First-principles data

Formula & Functional & Remark & Activation energy from the adsorbed reactant [eV] \\
\hline
dissociation of adsorbed OSiO into adsorbed SiO and O on Ir(211) & rev-vdW-DF2 & this method missed its lab check & 1.33 \\